1. wurtzite AlN (space group P63mc), B on Al's site next to Y on Al's site, in its lowest form at each charge: DD-r2SCAN (remark: not checked against measurements) lowest eigenvalue of the elastic dipole tensor in charge state +1, with the Fermi level at the VBM (positive for lattice expansion) 4.1 eV, intermediate principal value of the elastic dipole tensor (positive = expansive) for charge state +1, Fermi level at the VBM 12.0 eV, most positive principal value of the elastic dipole tensor for charge state +1, Fermi level pinned at the VBM (positive for an expansive defect) 18.5 eV
2. 4H-carborundum (space group No. 186), C-N pair (C(Si)–N(C)), lowest formation energy configuration for each q: DD-r2SCAN (remark: not checked against measurements) lowest eigenvalue of the elastic dipole tensor in charge state +1, with the Fermi level at the VBM (positive for lattice expansion) -23.2 eV, intermediate principal value of the elastic dipole tensor (positive = expansive) for charge state +1, Fermi level at the VBM -16.8 eV, most positive principal value of the elastic dipole tensor for charge state +1, Fermi level pinned at the VBM (positive for an expansive defect) 2.2 eV
3. gallium mononitride (GaN), F-Sc pair (F(N)–Sc(Ga)), lowest formation energy configuration for each q: hybrid DFT (HSE06) (remark: not checked against measurements) lowest eigenvalue of the elastic dipole tensor in charge state +2, with the Fermi level at the VBM (positive for lattice expansion) 8.2 eV, intermediate principal value of the elastic dipole tensor (positive = expansive) for charge state +2, Fermi level at the VBM 16.6 eV, most positive principal value of the elastic dipole tensor for charge state +2, Fermi level pinned at the VBM (positive for an expansive defect) 17.1 eV
4. monoclinic ZrO2 (space group P21/c), C on O's site next to Ga on Zr's site, in its lowest form at each charge: DD-r2SCAN (remark: not checked against measurements) lowest eigenvalue of the elastic dipole tensor in charge state -3, with the Fermi level at the VBM (positive for lattice expansion) 0.4 eV, intermediate principal value of the elastic dipole tensor (positive = expansive) for charge state -3, Fermi level at the VBM 10.1 eV, most positive principal value of the elastic dipole tensor for charge state -3, Fermi level pinned at the VBM (positive for an expansive defect) 23.9 eV
5. elemental silicon (Si), Au-F pair (Au(Si)–F(i)), lowest formation energy configuration for each q: hybrid DFT (HSE06) lowest eigenvalue of the elastic dipole tensor in charge state +1, with the Fermi level at the VBM (positive for lattice expansion) 1.2 eV, intermediate principal value of the elastic dipole tensor (positive = expansive) for charge state +1, Fermi level at the VBM 8.0 eV, most positive principal value of the elastic dipole tensor for charge state +1, Fermi level pinned at the VBM (positive for an expansive defect) 18.8 eV
6. baddeleyite-type hafnium dioxide, Ca-S pair (Ca(Hf)–S(O)), lowest formation energy configuration for each q: DD-r2SCAN (remark: not checked against measurements) lowest eigenvalue of the elastic dipole tensor in charge state +2, with the Fermi level at the VBM (positive for lattice expansion) 15.6 eV, intermediate principal value of the elastic dipole tensor (positive = expansive) for charge state +2, Fermi level at the VBM 20.6 eV, most positive principal value of the elastic dipole tensor for charge state +2, Fermi level pinned at the VBM (positive for an expansive defect) 30.8 eV
7. α-aluminium oxide, Ge-Y pair (Ge(Al)–Y(Al)), lowest formation energy configuration for each q: hybrid DFT (HSE06) (remark: not checked against measurements) lowest eigenvalue of the elastic dipole tensor in charge state -1, with the Fermi level at the VBM (positive for lattice expansion) 19.7 eV, intermediate principal value of the elastic dipole tensor (positive = expansive) for charge state -1, Fermi level at the VBM 49.3 eV, most positive principal value of the elastic dipole tensor for charge state -1, Fermi level pinned at the VBM (positive for an expansive defect) 51.2 eV